Simulation summary

We ran r2SCAN+rVV10 on Ta₃Al₃Bi₄ (P3m1) and found that its density is 10.41 g/cm³, its energy above competing phases is 106 meV/atom, its cohesive energy is 4.73 eV/atom and its states at Fermi level is 0.66 per eV per atom.